crystal  space group  case  theory  remark  result
SrCaHf₂O₆  P4/mmm  -  r2SCAN  -  atomic volume 13.8 Å³ per atom
Mg₃CdZn₂O₆  Cm  under uniaxial strain of -3% in the [010] direction  PBEsol  -  atomic volume 12.4 Å³ per atom
Co₃PdFe₂  P3m1  -  PBE  -  atomic volume 12.1 Å³ per atom
Fe5Ni  C2/m  -1.2% uniaxial strain along [010]  MEAM (force field)  -  elastic strain energy 0.485 meV/atom; uniaxial stress (tension positive) -1.123 GPa
Ti₂Mo₂S₃Se₅  P3m1  -  GFN1-xTB (tight binding)  doubtful: it relaxed to a cell whose proportions differ from the given one's by over 8%  atomic volume 18.9 Å³ per atom
Fe₃Co₂Pd₇  P-4m2  -  MACE-MPA-0 (machine-learned potential)  -  formation energy from the elements -0.05 eV/atom
Hf₂ZrTiO₈  C222  (001) plane strained biaxially by +1.2%  PBEsol  -  electron effective mass m* 0.90 m0
BaCu₂PBr  I4mm  -  PET-OMAD-S (machine-learned potential)  -  elastic stiffness c11 91.05 GPa; elastic stiffness c12 0.58 GPa; elastic stiffness c13 8.62 GPa; elastic stiffness c33 40.80 GPa; elastic stiffness c44 -18.77 GPa